| compound | symmetry | system | functional | remark | result |
|---|---|---|---|---|---|
| monoclinic HfO₂ | P2₁/c | zirconium–hydrogen defect pair (Zr_Hf–Hᵢ), M_tot = 1 μ_B at q = 0, M_tot = 0 μ_B at q = -1, metastable state at q = -1 | DD-r2SCAN + one-dimensional multiphonon theory with HSE06 coupling | one charge is never the lowest (negative U); a lower electronic state was found; near or past the s-wave limit, so it only shows fast capture; such values missed their lab check badly, and real capture can be far faster | σ_n (direct multiphonon, 300 K, q = 0) 3.7e-14 cm² |
| 4H-SiC | P6₃mc | silicon divacancy (V_Si–V_Si), at two h-type Si lattice sites, spin moment 6 μB in the -2 charge state and 5 μB in the -3 charge state, the -2 state being metastable rather than the lowest-energy form | HISS + one-dimensional multiphonon theory with HSE06 coupling | the same atoms are lower as another defect; the spin is unsure; the pair isn't bound at some charges; from an extrapolated curve; other routes probably dominate; such values missed their lab check badly, and real capture can be far faster | σ_n (direct multiphonon, 300 K, q = -2) 3e-24 cm² |
| wurtzite GaN | P6₃mc | rhodium at an interstitial site (Rhᵢ), net magnetization 2 μB (q = +1), 1 μB (q = 0) | DD-r2SCAN + one-dimensional multiphonon theory with HSE06 coupling | one vibration describes it poorly; other routes probably dominate; such values missed their lab check badly, and real capture can be far faster | σ_n (direct multiphonon, 300 K, q = +1) 3.9e-15 cm² |
| beta-Si₃N₄ | - | boron–hydrogen defect pair (B_Si–Hᵢ), M_tot = 1 μ_B at q = -1, M_tot = 0 μ_B at q = -2, metastable state at q = -2 | HSE06 + one-dimensional multiphonon theory | one charge is never the lowest (negative U); it has rearranged away from the named sites; the pair isn't bound at some charges; one vibration describes it poorly; from an extrapolated curve; other routes probably dominate; depends on where the coupling is taken; such values missed their lab check badly, and real capture can be far faster | hole-capture cross section of the -2 charge state at 300 K, direct multiphonon process 1.9e-15 cm²; hole-capture cross section of the -2 charge state at 150 K, direct multiphonon process 3.5e-15 cm²; hole-capture cross section of the -2 charge state at 450 K, direct multiphonon process 1.6e-15 cm²; direct multiphonon hole capture coefficient at 300 K for the defect in charge state -2 2.2e-08 cm³/s; activation energy of the hole capture cross section near 300 K for charge state -2 -0.02 eV |